formula & system & functional & remark & quadrupole coupling C_Q of ¹⁷O [MHz] & field-gradient asymmetry η \\
\hline
amorphous InGaZnO4 & O atom (bonded to 1 In, 1 Ga and 1 Zn; 3.76 Å from the defect) at an O vacancy (charge +2; the missing O was bonded to 1 Ga and 3 Zn; nearest metals Zn at 2.1 Å, Zn at 2.1 Å, Ga at 2.1 Å, Zn at 2.3 Å and Ga at 3.1 Å) & r2SCAN meta-GGA & such values missed their lab check; a learned potential made the glass & -3.94 & 0.81 \\